DFT results

* Cl-covered α-cristobalite SiO2(101) (Cl coverage 4.9 nm⁻²), reaction MoOCl4 → MoOCl3* + Cl* (opening one of the surface's Si-O bonds), 1.63 nm² cell: optB88-vdW//r²SCAN+rVV10 (remark: not checked against measurements) reaction energy from the separated reactants to the adsorbed products 1.37 eV